| crystal | space group | theory | ΔE_ads(NH₃) at the HSE06-D4 level [eV] |
|---|---|---|---|
| BaB₄O₇(101) | Pnma | the study of adsorption in HSE06+D4 (starting from r2SCAN's structures) | -0.96 |